Simulation summary

Q: What does PW91 give for a freestanding sheet of TiVSe₂Te₂?
A: The magnetic moment per atom is 0.22 μB/atom.